DFT results

compound & symmetry & case & functional & remark & result \\
\hline
monoclinic HfO$_2$ & P2$_1$/c & Ta–H complex (Ta$_{\mathrm{Hf}}$–H$_{\mathrm{i}}$), charge +1, spin 1/2, about C1 symmetry, nucleus: O with 1 Ta at 2.09 Å and 3 Hf at 2.15 to 2.26 Å, 2.09 Å from the atom with the most spin & PBEsol on HSE06 geometries & this charge is never the stable one & isotropic hyperfine interaction with the oxygen-17 nucleus 0.96 MHz; ¹⁷O anisotropic hfi parameter (A∥ − a)/2 -7.27 MHz; nuclear quadrupole coupling constant of ¹⁷O -1.29 MHz; site spin magnetisation (Voronoi-cell integration) 0.066 electrons \\
α-Al$_2$O$_3$ & - & Mg–Mg complex (Mg$_{\mathrm{Al}}$–Mg$_{\mathrm{Al}}$), charge 0, spin 1, about Ci symmetry, nucleus: O with 3 Al at 1.82 to 1.94 Å and 1 Mg at 1.94 Å, 2.86 Å from the atom with the most spin, mean of 2 alike & r2SCAN on HSE06 geometries & in a test radical the isotropic part was over 25% off the all-electron value & isotropic hyperfine interaction with the oxygen-17 nucleus -1.89 MHz; ¹⁷O anisotropic hfi parameter (A∥ − a)/2 -3.12 MHz \\